{"formula": "As2CrKS7", "sg": "C2, No. 5", "xc": "r2SCAN", "magnetic moment [μB per atom]": 0.00}
{"formula": "Ba5IrGa5", "sg": "P-6m2", "xc": "r2SCAN", "ρ [g/cm^3]": 6.40, "cohesive energy per atom [eV/atom]": 3.23, "density of states at the Fermi level [per eV per atom]": 0.64}
{"formula": "COTm2", "sg": "R-3m, No. 166", "xc": "r2SCAN", "remark": "4f moments left out", "magnetic moment [μB per atom]": 0.00}
{"formula": "CePtSn", "sg": "P6_3mc, No. 186", "xc": "r2SCAN", "enthalpy of formation [eV/atom]": -1.05}
{"formula": "ArCuF", "sg": "P4/nmm", "xc": "r²SCAN+D4", "V/N [A^3/atom]": 21.7}
{"formula": "CsAcBr4", "sg": "P4/nbm", "xc": "PBE", "V/N [A^3/atom]": 39.7}
{"formula": "indium(I) chloride", "sg": "Cmcm, No. 63", "xc": "r²SCAN+rVV10", "ρ [g/cm^3]": 4.44, "energy above the lowest-energy combination of other phases [meV per atom]": 7, "cohesive energy per atom [eV/atom]": 2.98, "lab value": "density 4.18 g/cm³ (red form); InCl (P213): cohesive energy 2.95 eV per atom"}
{"formula": "CoV", "sg": "P4/mmm, No. 123", "xc": "PBE", "V/N [A^3/atom]": 11.7}
{"formula": "BrSTi", "sg": "Pmmn, No. 59", "xc": "r²SCAN+rVV10", "V/N [A^3/atom]": 21.8}
{"formula": "CNiTa2", "sg": "P4/nmm, No. 129", "xc": "r2SCAN", "ρ [g/cm^3]": 13.94, "cohesive energy per atom [eV/atom]": 7.50, "density of states at the Fermi level [per eV per atom]": 0.49}
{"formula": "BaBeO6Si2", "sg": "Cc, No. 9", "xc": "HSE06", "theoretical energy gap [eV]": 7.29}
{"formula": "Bi4Cd4La", "sg": "P-3m1, No. 164", "xc": "r2SCAN", "magnetic moment [μB per atom]": 0.00}